{"formula": "Ir5Co4", "sg": "No. 139", "xc": "SOGGA", "remark": "not the ground state", "magnetic moment [μB/atom]": 0.71}
{"formula": "Fe2Pt2PdNi", "sg": "No. 8", "case": "(010)-oriented surface, film 5.7 angstroms in thickness", "xc": "DFT (r2SCAN)", "computed band gap Eg [eV]": 0.00}
{"formula": "Pt6AuSn", "sg": "No. 123", "case": "Ga(Au) defect, substituted fraction x = 1/4", "xc": "MS1", "remark": "doubtful: it includes the strain energy of another functional's geometry", "substitutional energy [eV]": -2.25}
{"formula": "Fe3S", "sg": "No. 82", "case": "(100)-oriented surface, film 8.9 angstroms in thickness", "xc": "DFT (r2SCAN)", "magnetic moment [μB/atom]": 1.92}
{"formula": "Co3NiGe8", "sg": "C2", "case": "neutral Ge vacancy (site 2 of 4), 36-atom cell", "xc": "hybrid DFT (HSE06)", "average DOS within approximately ±0.4 eV of the Fermi level [states/eV per atom]": 0.288}
{"formula": "TiCu2Ge", "sg": "P4/mmm", "case": "neutral B interstitial, 32-atom cell", "xc": "hybrid DFT (HSE06)", "average DOS within approximately ±0.4 eV of the Fermi level [states/eV per atom]": 0.330}
{"formula": "Co3NiCu2", "sg": "No. 187", "case": "(11-20)-oriented surface, film 7.4 angstroms in thickness", "xc": "hybrid DFT (HSE06)", "remark": "doubtful: it includes the strain energy of another functional's geometry", "surface energy σ [J/m^2]": 1.42}
{"formula": "In4B4P2Sb5As", "sg": "No. 42", "xc": "MS-PBEl", "remark": "doubtful: it includes the strain energy of another functional's geometry", "energy relative to the composition-weighted average of In2B2PSb3 and In2B2PAs3 in their P-4m2 forms [meV atom⁻¹]": 0.640}
{"formula": "HfTi2Fe3Ir3Ga3", "sg": "No. 44", "xc": "OFR2", "remark": "doubtful: it includes the strain energy of another functional's geometry", "E_form [eV atom⁻¹]": -0.64}
{"formula": "CsRhS2", "sg": "C2/m", "xc": "hybrid DFT (HSE06)", "harmonic mean of the directional hole effective masses [m0]": 0.943}
{"formula": "TaIr2", "sg": "No. 62", "xc": "HISS", "average DOS within approximately ±0.4 eV of the Fermi level [states/eV per atom]": 0.296}
{"formula": "MgC2", "sg": "P42/mnm", "case": "Ru substituting for Mg, 1 in 16", "xc": "DFT (r2SCAN)", "substitutional energy [eV]": 2.30}
{"formula": "Ba2HfS4", "sg": "No. 11", "case": "V(S)^{0} defect (site 3 of 3), 28-site supercell", "xc": "PBEsol0", "computed largest energy gap near the Fermi level [eV]": 2.556, "computed E_gap (HOMO-LUMO) [eV]": 1.774}
{"formula": "Co3Pd2Ni3", "sg": "No. 160", "xc": "N12", "average DOS within approximately ±0.2 eV of the Fermi level [states/eV per atom]": 1.282, "spin polarization around the Fermi energy [%]": -71.68, "largest atomic spin magnetic moment [Bohr magnetons]": 1.707}
{"formula": "bismuth sulfide bromide (BiSBr)", "sg": "No. 11", "case": "2D sheet, thickness of 5 layers", "xc": "HSE06+D3", "computed band gap Eg [eV]": 2.17, "experimental value": "bulk BiSBr (SbSI type, Pnma): band gap 1.88 eV"}
{"formula": "HfTaTe", "sg": "No. 129", "xc": "rVV10", "volume [Å³/atom]": 23.7}
{"formula": "KAg3ZrSe4", "sg": "No. 215", "case": "Cd(Ag) defect, dopant: Cd, 8.33%", "xc": "hybrid DFT (HSE06)", "remark": "doubtful", "total magnetic moment per cell [Bohr magnetons]": 1, "largest atomic spin magnetic moment [Bohr magnetons]": 0.085}
{"formula": "Y4GeBiTe2", "sg": "No. 10", "xc": "BEEF-vdW", "computed band gap Eg [eV]": 0.00}
{"formula": "InBiS2", "sg": "No. 12", "case": "(010)-oriented surface, film 3.7 angstroms in thickness", "xc": "r²SCAN+SOC", "IP [eV]": 5.71}
{"formula": "Rb2CdCl2Br2", "sg": "I4/mmm", "case": "(001) surface, 8.4 Å film", "xc": "r²SCAN+D4", "CBM depth below vacuum [eV]": 2.67}
{"formula": "Cu2HgSiS4", "sg": "Pmn21", "case": "Sn substituting for Si, 1 in 4", "xc": "SevenNet-0 (machine-learned potential)", "substitutional energy [eV]": 0.86}
{"formula": "Fe12PtPd3", "sg": "No. 229", "xc": "MS-B86bl", "average DOS within approximately ±0.4 eV of the Fermi level [states/eV per atom]": 0.925, "spin polarization around the Fermi energy [%]": -67.19, "largest atomic spin magnetic moment [Bohr magnetons]": 2.819}
{"formula": "Na2CdSiSeS3", "sg": "Cm", "xc": "DFT (PBEsol)", "conduction-band effective mass [m0]": 0.26}
{"formula": "Cu2Al3", "sg": "No. 164", "case": "Pd(Cu) defect, substituted fraction x = 1/12", "xc": "DFT (PBEsol)", "remark": "doubtful", "substitutional energy [eV]": -1.74}